First-principles data

| Formula | Case | Method | Remark | Result |
|---|---|---|---|---|
| BHOH(ads) → BH(ads) + OH(ads) on Mo(110) | - | harmonic transition-state theory on rev-vdW-DF2 | this method missed its lab check on barriers | decadic logarithm of the forward rate coefficient in s⁻¹ at 200 °C 2.7; decadic logarithm of the forward rate coefficient in s⁻¹ at 300 °C 4.4; decadic logarithm of the forward rate coefficient in s⁻¹ at 400 °C 5.7; log10 of the reverse rate constant in s⁻¹ at 300 °C, per site at unit coverages 3.8 |
| the reaction SiBrCH3* → CH3* + SiBr* on Si-terminated TaSi2(10-12) | - | harmonic transition-state theory on rev-vdW-DF2 | this method missed its lab check on barriers; a lower path, on which other bonds change too, may exist | decadic logarithm of the forward rate coefficient in s⁻¹ at 200 °C -0.8; decadic logarithm of the forward rate coefficient in s⁻¹ at 300 °C 1.6; decadic logarithm of the forward rate coefficient in s⁻¹ at 400 °C 3.3; log10 of the reverse rate constant in s⁻¹ at 300 °C, per site at unit coverages -1.3 |
| surface reaction CH₃C(C)CHCCH₃_ads → CH₃C(C)CHCCH₂_ads + H_ads on single-crystal Ru(0001) | - | harmonic transition-state theory on rev-vdW-DF2 | this method missed its lab check on barriers | decadic logarithm of the forward rate coefficient in s⁻¹ at 200 °C 10.7; decadic logarithm of the forward rate coefficient in s⁻¹ at 300 °C 11.1; decadic logarithm of the forward rate coefficient in s⁻¹ at 400 °C 11.4; log10 of the reverse rate constant in s⁻¹ at 300 °C, per site at unit coverages 7.8 |
| surface reaction CH₃CHOH_ads → CH₂CHOH_ads + H_ads on single-crystal Ni(111) | - | harmonic transition-state theory on rev-vdW-DF2 | this method missed its lab check on barriers | decadic logarithm of the forward rate coefficient in s⁻¹ at 200 °C 9.4; decadic logarithm of the forward rate coefficient in s⁻¹ at 300 °C 10.0; decadic logarithm of the forward rate coefficient in s⁻¹ at 400 °C 10.5; log10 of the reverse rate constant in s⁻¹ at 300 °C, per site at unit coverages 6.3 |
| surface step AlI* + H* → Al* + HI* on a RhAl(110) surface terminated by both Al and Rh | - | harmonic transition-state theory on optB88-vdW//rev-vdW-DF2 | the same calculation in rev-vdW-DF2 missed its lab check on barriers; probably too high; only an estimate, as no saddle converged | log10 of the forward rate constant in s⁻¹ at 200 °C, per site at unit coverages -10.9; log10 of the forward rate constant in s⁻¹ at 300 °C, per site at unit coverages -6.5; log10 of the forward rate constant in s⁻¹ at 400 °C, per site at unit coverages -3.3; log10 of the reverse rate constant in s⁻¹ at 300 °C, per site at unit coverages 9.4 |
| the reaction Rh(EtCp)(cod)* + O* → Rh(cyclo[C(CHCH3)CHCHCHCH])(cod)* + OH* on Rh(111) | cod: 1,5-cyclooctadiene | harmonic transition-state theory on r2SCAN+rVV10//rev-vdW-DF2 | the same calculation in rev-vdW-DF2 missed its lab check on barriers; the barrier may be too low, as DFT didn't follow the whole path; the slab's lower magnetic state isn't used | log10 of the forward rate constant in s⁻¹ at 200 °C, per site at unit coverages 3.5; log10 of the forward rate constant in s⁻¹ at 300 °C, per site at unit coverages 5.1; log10 of the forward rate constant in s⁻¹ at 400 °C, per site at unit coverages 6.3; log10 of the reverse rate constant in s⁻¹ at 300 °C, per site at unit coverages -10.3 |
| surface reaction CH₂NCH₂_ads → CH₂NCH_ads + H_ads on single-crystal Ir(111) | - | harmonic transition-state theory on r2SCAN+rVV10//rev-vdW-DF2 | the same calculation in rev-vdW-DF2 missed its lab check on barriers | decadic logarithm of the forward rate coefficient in s⁻¹ at 200 °C 8.9; decadic logarithm of the forward rate coefficient in s⁻¹ at 300 °C 9.6; decadic logarithm of the forward rate coefficient in s⁻¹ at 400 °C 10.2; log10 of the reverse rate constant in s⁻¹ at 300 °C, per site at unit coverages 6.3 |
| H-elimination step cyclo[C(CH₂CH₃)CH₂CH₂CH₂CH₂]* → cyclo[C(CH₂CH₃)CH₂CH₂CH₂CH]* + H* on a CoAl(110) slab with Al/Co termination | - | harmonic transition-state theory on RPBE//rev-vdW-DF2 | no saddle, as the path falls straight to the products | decadic logarithm of the forward rate coefficient in s⁻¹ at 200 °C 12.1; decadic logarithm of the forward rate coefficient in s⁻¹ at 300 °C 12.2; decadic logarithm of the forward rate coefficient in s⁻¹ at 400 °C 12.3; log10 of the reverse rate constant in s⁻¹ at 300 °C, per site at unit coverages 4.1 |